palmierite-type Ba₃Nb₂O₈ (space group R3̄m), +1% biaxial strain in (0001), no Poisson relaxation | hybrid DFT (HSE06) | calculated E_g^dir 6.170 eV
tetragonal bismuth ferrite | LDA+U | calculated E_g 1.54 eV
CaTiH₄ (space group R3̄m) | MACE-MPA-0 (machine-learned potential) | lowest zone-center optical phonon frequency (negative if imaginary) 145.7 cm⁻¹
BaCaBiBr (space group R3̄m) | hybrid DFT (HSE06) | calculated E_g 2.46 eV
Sr3CdO4 (space group Pm-3m) | DFT (PBEsol) | V/N 15.8 Å³/atom
ScInS₃ (space group Cmc2₁) | DFT (LDA) | formation energy per atom -1.33 eV/atom
HfNiGe₂ (space group Pmn2₁), +1.5% isotropic strain within the (100) plane | DFT (PBEsol) | V/N 15.9 Å³/atom
NiZn₂In (space group P6₃/mmc), lattice fixed to that of NiZn₂Al | vdW-DF-cx | density of states N(E) averaged over approximately E_F ± 0.2 eV 0.233 states/eV per atom